DFT results

- Li3GaGeO5 in Pna21: DFT-r2SCAN net magnetization 0.0 Bohr magnetons per atom